Computed values

conversion of cyclo[CH(CH₂CH₃)CH₂CH₂CH₂CH₂]* to cyclo[C(CH₂CH₃)CH₂CH₂CH₂CH₂]* + H* over IrSi(011) (Si-terminated, axes chosen so that b < a < c) by optB88-vdW//rev-vdW-DF2 (remark: not checked against measurements) => reaction energy E_rxn, non-interacting separate adsorbates -0.23 eV
dissociation of adsorbed SiClF₃ into SiClF₂* and F* on Si-terminated t-MoSi₂(112) (tetragonal) by RPBE//rev-vdW-DF2 (remark: not checked against measurements) => reaction energy E_rxn, non-interacting separate adsorbates -0.98 eV
the reaction N2H4* → NH2NH* + H* on Ru(0001) precovered with 11.8 O per nm², 1.02 nm² cell by r2SCAN+rVV10//rev-vdW-DF2 (remark: not checked against measurements) => reaction energy E_rxn, non-interacting separate adsorbates -0.06 eV
clean Si(001)-2×1, reaction GeH3Cl(g) → GeH3* + Cl* (dissociative adsorption; the two halves go to facing atoms of two dimer rows) at whichever two nearby dimer atoms give the lowest path (bare Si and bare Si), 2.36 nm² cell by HSE06-D3(BJ)//r2SCAN+rVV10 (remark: not checked against measurements; a state with two lone dangling bonds may have a lower, spin-polarized form) => reaction energy relative to the separated reactants -2.50 eV
dissociation of adsorbed Ti(NH₂)I₃ into adsorbed Ti(NH₂)I₂ and I on the N/Ti-terminated TiN(100) surface by r2SCAN+rVV10//rev-vdW-DF2 (remark: this method puts whole depositions too far uphill) => reaction energy E_rxn, non-interacting separate adsorbates 0.59 eV
the reaction Ti(N(CH3)2)2Cl* → Ti(N(CH3)2)Cl* + N(CH3)2* on Si-terminated C49-TiSi2(021) (axes a < c < b) by r2SCAN+rVV10//rev-vdW-DF2 (remark: this method puts whole depositions too far uphill) => reaction energy E_rxn, non-interacting separate adsorbates -0.56 eV
α-cristobalite SiO2(101) with 4.9 single silanols per nm², reaction O-H* + Mo(NMe2)4 → O-Mo(NMe2)3* + HNMe2 (first ligand exchange), 1.63 nm² cell by rev-vdW-DF2//r2SCAN+rVV10 (remark: not checked against measurements; a structure isn't fully relaxed) => reaction energy from separated reactants to separated products -0.49 eV
dissociation of adsorbed CO₂ into adsorbed CO and O on the Ni/Si-terminated NiSi(111) surface by optB88-vdW//rev-vdW-DF2 (remark: not checked against measurements) => reaction energy E_rxn, non-interacting separate adsorbates -0.67 eV